First-principles data

We ran r2SCAN on F interstitial migration in Pd (Fm-3m) (remark: not checked against measurements; run without spin, though r2SCAN would give the crystal moments) and found that its activation barrier for 3D migration neglecting zero-point vibrational energy is 0.25 eV and its ZPE-corrected migration barrier for 3D diffusion is 0.23 eV.

When Cl interstitial migration in W (Pm-3n) is calculated with r2SCAN+rVV10 on rescaled r2SCAN geometries (remark: not checked against measurements), the activation barrier for 3D migration neglecting zero-point vibrational energy is 1.05 eV and the Em for 3D diffusion (incl. r2SCAN ZPE) is 1.03 eV.